Calculated properties

formula  symmetry  method  density of states within about 0.2 eV of the Fermi level [states/eV per atom]
AlAu₂Ca  P6₃/mmc  HSE  0.274